DFT results

When Be2LiKP2 (#164) is calculated with PET-MAD-S 1.6 (machine-learned potential), the isotropic shear modulus μ (Hill approximation) is 43.91 GPa, the VRH-averaged elastic modulus E is 104.7 GPa, the second-order elastic constant C11 is 176.3 GPa, the second-order elastic constant C12 is 36.81 GPa, the second-order elastic constant C13 is 13.22 GPa and the second-order elastic constant C33 is 77.96 GPa.

We ran rVV10 on Ga3InTe4I4 (#1) and found that its average distance from Ga to its 4 nearest neighbors is 2.698 angstrom.

We ran GGA-PBEsol on Cs2SeF2Br2Cl2 (Fmmm) and found that its m_e* is 0.66 mₑ.

When SnAu7 (#225) is calculated with LAK, the formation energy from the elements is 0.04 eV per atom.